First-principles data

When Si-N bond breaking by OH⁻(aq) in SiCN modeled as a Si(OH)3-N(CH3)SiH3 cluster (microsolvated by 3 extra waters, 1 mol/L etchant, associative route) is calculated with LC-ωPBE-D3(BJ)/SMD//B3LYP-D4 (remark: this method missed its lab check; ωB97M-V's Si-N barriers are far below those from measured etch rates), the free energy of activation ΔG_act (25 °C, max. rise from reactants or any prior minimum) is 62.8 kJ mol⁻¹ and the per-bond log10 TST rate (rate in s⁻¹) for 1 M etchant at T = 25 °C is 1.8. We ran r2SCAN+rVV10 on the reaction Sc(OCH3)* + 2 F* → Sc vacancy + ScF2(OCH3)(g) at a top Sc atom (originally bonded to 6 F) on ScF3 (100) facet at its site of sixfold coordination (A = 1.62 nm² per surface cell) (remark: not checked against measurements; includes a rearrangement of the surface; the vacancy's form may be peculiar to r2SCAN+rVV10) and found that its etch product desorption energy is 4.75 eV. We ran ωB97M-V//ωB97X-D3(BJ) on gas-phase Rh(hfac)(CO)2 + HCl ⟶ RhCl(CO)2 + Hhfac (Hhfac: hexafluoroacetylacetone (enol), hfac: hexafluoroacetylacetonate) (remark: this method missed its lab check on activation energies; the saddle lies below the separated products) and found that its enthalpy of activation at 298 K (singlet pathway, from separated reactants) is 53.8 kJ mol⁻¹. When a surface O atom (bonded to 3 Zn, and to In of the adsorbate; 0.1 Å below the adsorbate-free surface's top heavy atom) beside the adsorbed product of the step O-H* + In(acac)3 → O-In(acac)2* + Hacac on hydroxylated wurtzite ZnO(0001), with 5.6 bridging OH per nm² (coverage 0.92 per nm²) is calculated with r2SCAN+rVV10 (remark: the slab has an unscreened polarization field; the product may have lower forms), the shortest O–Zn bond length is 2.03 angstrom, the longest O–Zn bond length is 2.16 angstrom and the r(O_surf–In_ads) is 2.05 angstrom. When Ir(100) slab, initially bare, with O surface coverage of 20.4 atoms per square nanometre (A = 1.18 nm² per surface cell) is calculated with r2SCAN+rVV10 (remark: a rebuilt layer, which a real surface needn't reach; r2SCAN+rVV10's magnetism here may be an artefact; this coverage is unstable against its neighbours, or a lower structure was missed), the average Bader atomic charge before the modification, for lifted surface Ir bonded to 6 of the added O is -0.06 e, the mean q_Bader(Ir) after modification, lifted surface Ir bonded to 6 added O atoms is 1.85 e, the pre-modification mean bond distance of intact back bonds to Ir for lifted surface Ir coordinated by 6 added O is 2.711 angstrom and the post-modification mean bond distance of intact back bonds to Ir for lifted surface Ir coordinated by 6 added O is 2.850 angstrom. We ran ωB97M-V//ωB97X-D3(BJ) on the gas-phase reaction Ru(cyclo[CHCHCHCHN])(EtCp) + Si(OH)3(Si(OH)3) → Ru(Si(OH)3)(EtCp) + Si(OH)3(cyclo[NCHCHCHCH]) (second reactant: a molecular model of an oxygen vacancy, which is an Si-Si bond; surface modeled: silica) (remark: not checked against measurements; the new group bends back onto the metal, which a surface may not allow) and found that its ΔH_rxn at 298 K is 134.9 kJ mol⁻¹, its ΔG_rxn (100 °C, 1 bar) is 129.7 kJ mol⁻¹, its ΔG_rxn (200 °C, 1 bar) is 128.3 kJ mol⁻¹, its ΔG_rxn (300 °C, 1 bar) is 126.9 kJ mol⁻¹ and its ΔG_rxn (400 °C, 1 bar) is 125.5 kJ mol⁻¹. We ran r2SCAN+rVV10 on 4H-SiC(11-20) with 3.7 HBr nm⁻² adsorbed on the initially clean surface (A = 1.07 nm² per surface cell) (remark: this method missed its lab check on level shifts) and found that its change in vacuum level on surface modification, aligned to the potential in the slab interior is 0.29 eV. When α-Ga2O3 (R-3c) with Ti on 1.56% of the Ga sites (6.5×10²⁰ cm⁻³) (periodic array of neutral dopants, at the undoped r2SCAN lattice, site symmetry 1, no spin-orbit coupling) is calculated with DFT-r2SCAN (remark: the same calculation in HSE06 missed its lab check; another form is close in energy, and other methods may prefer it; dopant states pin the Fermi level, so the carrier count is an estimate), the electron optical mass parallel to c for the rigid-band host at equal carrier concentration is 0.283 m0 and the m_opt,⊥c (undoped host, RBA, matched electron concentration) is 0.274 m0. When an Al atom (bonded to 2 C and Cl, and to F of the surface) of intact adsorbed AlMe2Cl on Si(100)-(2×1):F with F–Si–Si–F dimers (coverage = 0.85/nm2) is calculated with HSE06 ΔSCF on r2SCAN+rVV10 geometries (remark: its lab check passed, but had no case like this; its calibration, in a metal, may not carry over; at best metastable, as a reacted form is lower), the Al 2p3/2 core-level binding energy (CLBE, from the surface's pre-adsorption vacuum level, aligned to one measured peak) is 79.51 eV. When an O atom (bonded to 1 In, 1 Ga and 1 Zn at 1.83 to 2.06 Å) in amorphous In-Ga-Zn oxide (In:Ga:Zn = 1:4:1) (defect-free, quenched sample 7) is calculated with LAK on r2SCAN geometries (remark: such values missed their lab check; a learned potential made the glass), the NQCC C_Q for ¹⁷O is 4.66 MHz. We ran RPBE//rev-vdW-DF2 on the decomposition of CH3CHCHC* into CH2CHCHC* and H* over Si/Ti-terminated TiSi2(131) in the C54 phase (lattice constants ordered a < b < c) (remark: not checked against measurements) and found that its energy of reaction with all species adsorbed separately is 0.20 eV. We ran DFT-r2SCAN on the Ca_Hf-H_i complex in monoclinic HfO2 (charge -1, atom: Ca with 1 H at 2.17 Å and 7 O at 2.24 to 2.37 Å, part of the defect) and found that its Ca Bader charge q (ground state) is 1.55 e. We ran HSE06 ΔSCF on r2SCAN+rVV10 geometries on an N atom (bonded to N, and to N of the surface) of intact adsorbed N2O on bare GaN(10-10) (coverage 1.01 per nm²) (remark: not checked against measurements) and found that its N 1s core-level shift with respect to N bound to another N in gaseous N2O is -3.92 eV. When aqueous complex formation ([Hf(OH)2(H2O)6]^2+ + C2H5NO2 = [Hf(C2H4NO2)(OH)(H2O)4]^2+ + 3 H2O) (ligand, in any protonation state: acetohydroxamate) is calculated with DLPNO-CCSD(T)/CBS//B3LYP-D4 plus ωB97M-V/SMD solvation with no outer waters (remark: not checked against measurements, and ωB97M-V/SMD's mean absolute error on binding constants is 9.3 log units), the log K at 25 °C is 14.3. We ran DFT-r2SCAN on an interstitial O2 molecule in amorphous In-Ga-Zn oxide (In:Ga:Zn = 2:1:2) (mean over sites beside voids) (remark: a learned potential made the glass; not checked against measurements, and a related check on crystals missed) and found that its effective correlation energy U is 0.15 eV. We ran r2SCAN+rVV10//rev-vdW-DF2 on H2 adsorbed at Ru(0001) with 1.9 nm⁻² of pre-adsorbed Me-amd (1.59 nm² cell, Me-amd: N,N'-dimethylacetamidinate) (remark: the same calculation in rev-vdW-DF2 missed its lab check on clean surfaces; it may split as it lands; the clean surface's cell may differ in width) and found that its adsorption energy relative to that on the clean surface (positive = destabilized) is 0.04 eV.